Q: What does r2SCAN+rVV10 give for the 180° ferroelectric domain wall parallel to (100) in the polar orthorhombic (Pca2_1) phase of ZrO2 (unflipped tetragonal pattern, in-register polar layers, under 0% (a) and +3% (b) strain orthogonal to the polar axis) (remark: not checked against measurements)?
A: The domain-wall energy is 160.9 mJ/m², the DW motion barrier for a uniform one-step displacement of the whole wall, O confined to its cation tetrahedron is 75.6 mJ/m², the threshold electric field for barrierless motion of the entire domain wall at 0 K (O stays in its cation tetrahedron) is 8.5 MV/cm, the polarisation change across the wall, with oxygen remaining in its cation tetrahedron is 97.5 μC cm⁻² and the excess thickness due to the domain wall is 4 pm.